First-principles data

According to HSE06, a neutral V_Si center in rhombohedral OSiY (R3̄m) (24-atom host supercell) (remark: doubtful) has a cell spin magnetic moment of 0.500 μ_B and a highest spin magnetic moment among all atomic sites of 0.050 μ_B.
According to Hartree-Fock, a neutral In-on-As antisite in In3PAsSb (P-4m2) (24-atom cell) (remark: doubtful) has a cell spin magnetic moment of 0.000 μ_B.
At the LDA+U level, Sb substituting for Hf (site 1 of 2) in Pb3Hf2TiO9 (P3m1) (1 in 4) shows a cell spin magnetic moment of 1 μ_B and a highest spin magnetic moment among all atomic sites of 0.241 μ_B.
According to LMBJ, Ca substituting for Y in Sr3YRhO6 (R-3c) (1 in 4) has a cell spin magnetic moment of 1 μ_B and a highest spin magnetic moment among all atomic sites of 0.263 μ_B.
According to r2SCAN, a neutral V_Sb center (site 1 of 2) in orthorhombic ordered AlAs₀.₂Sb₀.₈ (Imm2) (50-atom host supercell) has a cell spin magnetic moment of 1 μ_B and a highest spin magnetic moment among all atomic sites of 0.164 μ_B.
According to PBEsol, a neutral V_N center in rhombohedral AgCNO (R3m) (32-atom host supercell) has a cell spin magnetic moment of 0.985 μ_B and a highest spin magnetic moment among all atomic sites of 0.180 μ_B.
According to r²SCAN+rVV10, O substituting for F (1-fold site) in PdF4 (Fdd2) (12.5% O) has a cell spin magnetic moment of 1 μ_B and a highest spin magnetic moment among all atomic sites of 0.835 μ_B.
At the MS-B86bl level, a neutral V_Ir center in trigonal CuH₆IrK₂ (P3̄m1) (60-atom host supercell) shows a cell spin magnetic moment of 1 μ_B and a highest spin magnetic moment among all atomic sites of 0.188 μ_B.
According to MS-B86bl, a Bi_Pt center in trigonal PtS₃Se₅Sn₃ (P3m1) (substitution level 1/4) (remark: doubtful: the moment doesn't fit the electron count, so bands are partly filled on this k-mesh) has a cell spin magnetic moment of 0.776 μ_B and a highest spin magnetic moment among all atomic sites of 0.077 μ_B.
According to r²SCAN+rVV10, an O_F center in trigonal Rb₂ZrF₆ (rubidium hexafluorozirconate) (P3̄m1) (substitution level 1/18) has a cell spin magnetic moment of 1 μ_B and a highest spin magnetic moment among all atomic sites of 0.867 μ_B.
At the vdW-DF2 level, a Sb_Pt center in monoclinic CuO₆PtSr₃ (C2/c) (substitution level 1/4) (remark: not the ground state) shows a cell spin magnetic moment of 3 μ_B and a highest spin magnetic moment among all atomic sites of 0.490 μ_B.
According to HSE06, Au substituting for Ni in NiB2VO6 (R-3) (1 in 4) (remark: not the ground state) has a cell spin magnetic moment of 9 μ_B and a highest spin magnetic moment among all atomic sites of 1.768 μ_B.